r²SCAN on HSE06 geometries predicts that substitutional iron on the gallium site in ZnGaInO4 (P2/m) (Ga and Zn ordered in rows, charge +1, spin 2, about Cs symmetry, nucleus: Ga with 4 O at 1.87 to 1.91 Å, 3.1 Å from the atom with the most spin) has a nuclear quadrupole coupling constant (NQCC) of gallium-69 of -11.9 MHz and a Voronoi atomic spin population ρ of 0.004 electrons.
DD-PBE0 on HSE06 geometries predicts that substitutional cobalt on the gallium site in wurtzite GaN (charge -1, spin 3/2, about C3v symmetry, nucleus: Ga with 4 N at 1.92 to 1.96 Å, 3.16 Å from the atom with the most spin, mean of 3 alike) has a nuclear quadrupole coupling constant (NQCC) of gallium-69 of -10.7 MHz and a Voronoi atomic spin population ρ of 0.004 electrons.
r²SCAN on HSE06 geometries predicts that an oxygen monovacancy adjacent to substitutional carbon on the oxygen site in β-Ga2O3 (C2/m) (charge +1, spin 1/2, on the O site with 3 Ga at a mean 1.91 Å and the O site with 4 Ga at a mean 2.01 Å, about Cs symmetry, nucleus: Ga with 4 O at 1.79 to 2.04 Å, part of the defect, 4.96 Å from the atom with the most spin) (remark: this charge is never the stable one) has a nuclear quadrupole coupling constant (NQCC) of gallium-69 of 59.7 MHz and a Voronoi atomic spin population ρ of 0.000 electrons.